Calculated properties

When PNTe [P1] is calculated with r2SCAN+rVV10, the formation energy from the elements is -0.2 eV atom⁻¹.